First-principles data

A C atom (in CH3; bonded to 3 H, and to 3 Ru of the surface; one of 2 alike) of reacted AlMe3 (split into CH3Al (on Ru) and 2 × CH3 (on Ru)) on Ru(0001) (clean surface) (adsorption density 0.99 nm⁻²) was studied in r²SCAN on r²SCAN+rVV10 geometries (remark: other products may be lower), where its ground-state Bader charge of C equals -0.46 e, its atoms-in-molecules (AIM) charge on C with the core vacancy present and its charge counted equals -1.19 e and its gain in QTAIM electron population of the adsorbate due to the core hole (exaggerates the charge transfer) equals 0.71. The mean line of the regular W atoms inside the electrode in a stack of amorphous HfO2 film with W(110) top and bottom electrodes and 6.2 × 10¹⁴ cm⁻² of extra oxygen was studied in PBEsol ΔSCF on r²SCAN geometries (remark: one small model of the interface; the stack has a lower, rebuilt form), where its W 4f7/2 CEBE (zero at E_F, scale calibrated to one measured line) equals 31.13 eV. AlH3Cl* dissociation to AlH2Cl* + H* on the CoAl(110) surface exposing both Al and Co was studied in r²SCAN+rVV10//rev-vdW-DF2 (remark: this method puts whole depositions too far uphill; the slab's lower magnetic state isn't used), where its Δ_rE for separately adsorbed species equals -1.00 eV. The reaction NH3(g) → NH2* + H* (dissociative adsorption; NH2 goes to the Si atom and H to the C atom) at an atom of a step's edge and a top atom bonded to it (bare Si and bare C) on H-covered 4H-SiC(000-1) with bilayer steps, apart from the reacting sites (A = 2.62 nm² per surface cell) was studied in HSE06-D3(BJ)//r²SCAN+rVV10 (remark: r2SCAN+rVV10 missed its lab check on barriers), where its E_a (relative to the adsorbed state) equals 0.57 eV, its TS energy vs. separated reactants equals -0.93 eV and its ΔE‡_rev equals 2.42 eV.